Computed values

Calculations on MoSi2-type Hf2Cu (I4/mmm) with RPBE yield an a-axis length of 3.207 Å and a unit-cell parameter c of 11.315 Å. Experiment gives it a = 3.164, c = 11.153 Å (C11b).
With LDA, we obtain for the 8-formula-unit SrHfO3 perovskite supercell with 1 La substituted for Sr and 1 N for O (most stable configuration found, stress-free, Pm symmetry, pseudocubic setting (a ≤ b ≤ c)) (remark: not checked against measurements) a cell length a of 4.035 Å, a b of 4.037 Å, a unit cell parameter c of 4.048 Å, a V/Z of 65.93 Å³, an average cation–anion–cation bond angle between linked octahedra of 154.7 degrees and a maximum deviation of the cell angles from 90° of 0.6 degrees.
Calculations on perovskite SrTiO3 with 1 In for Ti and 1 Ta for Ti in 8 formula units (lowest arrangement found, stress-free, space group P1, pseudocubic axes a ≤ b ≤ c) with PBEsol (remark: not checked against measurements; functionals give different space groups) yield a cell length a of 3.932 Å, a b of 3.934 Å, a unit cell parameter c of 3.944 Å, a V/Z of 61.01 Å³, an average cation–anion–cation bond angle between linked octahedra of 166.0 degrees and a maximum deviation of the cell angles from 90° of 0.2 degrees.
Calculations on wurtzite ZnO with Mg on 75% of the cation sites (stress-free, one quasi-random Mg36Zn12O48 cell) with r2SCAN+rVV10 (remark: not checked against measurements) yield an a-axis lattice parameter of 3.263 Å and a c lattice parameter of 5.083 Å.
Calculations on zinc blende Al0.83Sc0.17N doped with 16.7% Ga on the cation sites (fully relaxed Al32Sc8Ga8N48 supercell, one special quasi-random structure) with r2SCAN+rVV10 yield an a-axis lattice parameter of 4.469 Å.
With LDA, we obtain for the perovskite modification of CaZrO3 ((001) film at +3% biaxial strain, space group Cc, pseudocubic axes a ≤ b) (remark: not checked against measurements) a cell length a of 4.073 Å, a b of 4.073 Å, a unit cell parameter c of 3.927 Å, a V/Z of 65.09 Å³, an average cation–anion–cation bond angle between linked octahedra of 146.2 degrees and a maximum deviation of the cell angles from 90° of 1.6 degrees.
With LDA, we obtain for Sn-doped rutile TiO2 (7 Sn replacing Ti in 8 formula units) (one quasi-random cell, stress-free, space group Immm, the ideal rutile cell's axes a ≤ b) (remark: not checked against measurements) a cell length a of 4.704 Å, a b of 4.704 Å, a unit cell parameter c of 3.161 Å, a V/Z of 34.97 Å³ and a maximum deviation of the cell angles from 90° of 0.1 degrees.
With LDA, we obtain for h-BN-like bulk AlN (layers kept flat) with 4.17% cation-site Be and 4.17% anion-site O substitution (fully relaxed Al46Be2N46O2 supercell, one special quasi-random structure) (remark: not checked against measurements) an a-axis lattice parameter of 3.268 Å and a c lattice parameter of 4.090 Å.
Calculations on wurtzite Ga0.75Sc0.25N:O with 12.5% anion-site substitution and 4.17% of cation sites vacant for charge compensation (fully relaxed Ga34Sc12N42O6 supercell, one special quasi-random structure) with LDA (remark: not checked against measurements) yield an a-axis lattice parameter of 3.253 Å and a c lattice parameter of 5.120 Å.
Calculations on GaAs (gallium(III) arsenide) (F-43m) with PBEsol yield an a-axis length of 5.662 Å. As measured, GaAs (F-43m) has a = 5.65 Å (unstrained).
With r2SCAN, we obtain for rock-salt Al0.67Sc0.33N doped with 2.08 at.% Y (cation basis) (fully relaxed Al31Sc16YN48 supercell, one special quasi-random structure) (remark: not checked against measurements) an a-axis lattice parameter of 4.242 Å.
Calculations on lutetium-doped AlN, hexagonal BN-like polymorph with planarity enforced, 33.3% cation-site doping (film constrained in plane to the (0001) net of the wurtzite phase, equibiaxial strain -2%, alloy modeled by one Al32Lu16N48 SQS) with r2SCAN (remark: not checked against measurements) yield an a-axis lattice parameter of 3.249 Å and a c lattice parameter of 4.953 Å.